1. HfTi3NbN5 (R3m), (0001)-plane biaxial strain: +1%, cell clamped out of plane: SevenNet-0 (machine-learned potential) energy relative to the unstrained cell 3.609 meV/atom, mean in-plane stress, positive in tension 5.572 GPa
2. Sn2Si7C (P1), (001)-plane biaxial strain: +2.4%, cell clamped out of plane: r2SCAN energy relative to the unstrained cell 13.81 meV/atom, mean in-plane stress, positive in tension 4.397 GPa
3. cristobalite-type BPO4 (I-4), -1.5% uniaxial strain along [110], other dimensions held: PBE energy relative to the unstrained cell 1.201 meV/atom, uniaxial stress, positive in tension -1.694 GPa
4. LiNbO3 (P4mm), [001], [110] shear strain component = +1.12%: revPBE (remark: doubtful: it relaxed to a cell whose proportions differ from the given one's by over 8%) energy relative to the unstrained cell 0.114 meV/atom, shear stress 0.237 GPa
5. Pt2SSe3 (P2/m), -1.5% uniaxial strain along [010]: PBE+D3(BJ) energy relative to the unstrained cell 1.841 meV/atom, uniaxial stress, positive in tension -2.060 GPa
6. GeSiO4 (C2221), +2% uniaxial deformation along [001]: PBE energy relative to the unstrained cell 0.487 meV/atom, uniaxial stress, positive in tension 0.829 GPa
7. Pb2MoWO8 (I-4), -3% uniaxial deformation along [110]: PBEsol energy relative to the unstrained cell 4.126 meV/atom, uniaxial stress, positive in tension -2.904 GPa
8. BiAlO3 (R3m), +1.5% biaxial strain in the (0001) plane, other dimensions held: PET-OMat-S (machine-learned potential) energy relative to the unstrained cell 5.496 meV/atom, mean in-plane stress, positive in tension 4.913 GPa
9. Pb5S3Te2 (I4/mmm), (110) biaxial strain, ε = +0.75%: rev-vdW-DF2 energy relative to the unstrained cell 1.285 meV/atom, mean in-plane stress, positive in tension 0.865 GPa
10. ZnHgS2 (P-4m2), -0.75% uniaxial deformation along [100]: SevenNet-0 (machine-learned potential) energy relative to the unstrained cell 0.226 meV/atom, uniaxial stress, positive in tension -0.415 GPa
11. ScCrFeCoO6 (R3), [1-100], [0001] shear strain component = +2.25%: MACE-MPA-0 (machine-learned potential) energy relative to the unstrained cell 1.424 meV/atom, shear stress 1.915 GPa
12. Ba2ZrNbO6 (P4/mmm), +2% axial strain along [100] at fixed cross-section: MACE-MPA-0 (machine-learned potential) energy relative to the unstrained cell 4.893 meV/atom, uniaxial stress, positive in tension 5.082 GPa
13. Na3NbO8 (I-42m), (001) biaxial strain, ε = -2%: PET-OMAD-S (machine-learned potential) energy relative to the unstrained cell 4.411 meV/atom, mean in-plane stress, positive in tension -2.984 GPa
14. FeGa2S4, 2D slab, in-plane εxx = εyy = +2.25%: MACE-MPA-0 (machine-learned potential) energy relative to the unstrained cell 7.074 meV/atom, mean in-plane stress, positive in tension 2.950 N/m
15. monoclinic GaAlO3 (C2/m), +6.75% shear strain between [001] and [010]: PET-OMAD-S+D3(BJ) (machine-learned potential) energy relative to the unstrained cell 8.277 meV/atom, shear stress 3.907 GPa
16. Sr3ZrHf2O9 (P4/mmm), (001) biaxial strain, ε = +1.5%: PBEsol energy relative to the unstrained cell 7.516 meV/atom, mean in-plane stress, positive in tension 5.532 GPa
17. VTiCN (R3m), +1.2% uniaxial deformation along [0001]: GFN1-xTB (tight binding) energy relative to the unstrained cell 0.940 meV/atom, uniaxial stress, positive in tension 3.153 GPa
18. TiCoNi2Al2 (Amm2), -1.6% uniaxial deformation along [010]: EAM (force field) energy relative to the unstrained cell 0.674 meV/atom, uniaxial stress, positive in tension -0.918 GPa
19. SnSi7 (P-43m), +0.5% biaxial strain in the (001) plane: GFN1-xTB (tight binding) energy relative to the unstrained cell 0.414 meV/atom, mean in-plane stress, positive in tension 0.579 GPa
20. GeSi2N4 (R3m), -3% uniaxial deformation along [0001]: GFN1-xTB (tight binding) energy relative to the unstrained cell 11.08 meV/atom, uniaxial stress, positive in tension -12.61 GPa
21. Ru4Ge3C (R3), +1% uniaxial deformation along [0001]: revTPSS energy relative to the unstrained cell 1.154 meV/atom, uniaxial stress, positive in tension 2.809 GPa
22. α-Ga2O3 (R-3c), +3% biaxial strain in the (0001) plane, other dimensions held: PET-MAD-S 1.6 (machine-learned potential) energy relative to the unstrained cell 28.86 meV/atom, mean in-plane stress, positive in tension 14.96 GPa
23. BaCaTi2O6 (P4/mmm), -1% uniaxial strain along [001]: rigid-ion Morse (force field) energy relative to the unstrained cell 0.645 meV/atom, uniaxial stress, positive in tension -1.748 GPa
24. Au4Ag5Sn3 (P3m1), (0001) biaxial strain, ε = +1.2%: PET-OMat-S (machine-learned potential) energy relative to the unstrained cell 1.887 meV/atom, mean in-plane stress, positive in tension 1.265 GPa